Calculated properties

r2SCAN gives Cu2HfP2(10-11) surface [P-3m1, No. 164] a vacuum work function of 4.19 eV.

r2SCAN predicts that Sc4CN(100) surface [C2/m, No. 12] has a vacuum work function of 4.42 eV.

r2SCAN+rVV10 predicts that the (210) surface of rock-salt SnAs [Fm-3m] has a vacuum work function of 4.50 eV.

r2SCAN+rVV10 gives the (14-50) surface of Lu3Pt4 [R-3] a vacuum work function of 3.98 eV.